Calculations on Mo on Cu's site in Cu2GeTeS2 (Imm2) with the study of a defect (r2SCAN, along one configuration coordinate) yield a width of the defect's emission band at half its height, at 300 K of 0.19 eV and a defect's Huang-Rhys factor of 6.4. Calculations on a rhodium-on-tantalum substitution (Rh(Ta)) in Li8TaNb7O24 (R3) with the study of a defect (r2SCAN, along one configuration coordinate) yield a width of the defect's emission band at half its height, at 300 K of 0.59 eV and a defect's Huang-Rhys factor of 8.1. Calculations on a bismuth-on-silicon substitution (Bi(Si)) in Be2Si2As3P (C2) with the study of a defect (r2SCAN, along one configuration coordinate) yield a width of the defect's emission band at half its height, at 300 K of 0.22 eV and a defect's Huang-Rhys factor of 4.1. Calculations on a chromium-on-copper substitution (Cr(Cu)) in Ag2CuPO4 (P1) with the study of a defect (r2SCAN, along one configuration coordinate) yield a width of the defect's emission band at half its height, at 300 K of 0.46 eV and a defect's Huang-Rhys factor of 13.2. With the study of a defect (r2SCAN, along one configuration coordinate), we obtain for Ca on Y's site in orthorhombic YF3 (Pnma) a width of the defect's emission band at half its height, at 300 K of 1.01 eV and a defect's Huang-Rhys factor of 49.1. Calculations on an indium-on-nickel substitution (In(Ni)) in Mg6NiO8 (Fm-3m) with the study of a defect (r2SCAN, along one configuration coordinate) yield a width of the defect's emission band at half its height, at 300 K of 0.47 eV and a defect's Huang-Rhys factor of 7.3. With the study of a defect (r2SCAN+rVV10, along one configuration coordinate), we obtain for As on Se's site in MgCdSe2 (P-4m2) a width of the defect's emission band at half its height, at 300 K of 0.37 eV and a defect's Huang-Rhys factor of 15.7. With the study of a defect (r2SCAN, along one configuration coordinate), we obtain for a manganese-on-phosphorus substitution (Mn(P)) in Cu3PSe2S2 (Pmn21) a width of the defect's emission band at half its height, at 300 K of 0.15 eV. With the study of a defect (r2SCAN, along one configuration coordinate), we obtain for a potassium-on-cadmium substitution (K(Cd)) in Cd5OS4 (I-4m2) a width of the defect's emission band at half its height, at 300 K of 0.42 eV and a defect's Huang-Rhys factor of 22.5. With the study of a defect (r2SCAN, along one configuration coordinate), we obtain for a rubidium-on-strontium substitution (Rb(Sr)) in Sr12Al14O33 (I-4) a width of the defect's emission band at half its height, at 300 K of 0.67 eV and a defect's Huang-Rhys factor of 33.0. Calculations on a cobalt-on-silver substitution (Co(Ag)) in Ag2CdSiS4 (I-42m) with the study of a defect (r2SCAN, along one configuration coordinate) yield a width of the defect's emission band at half its height, at 300 K of 0.28 eV and a defect's Huang-Rhys factor of 6.9. With the study of a defect (r2SCAN, along one configuration coordinate), we obtain for a tin-on-phosphorus substitution (Sn(P)) in beta-CdP2 a width of the defect's emission band at half its height, at 300 K of 0.22 eV and a defect's Huang-Rhys factor of 7.4.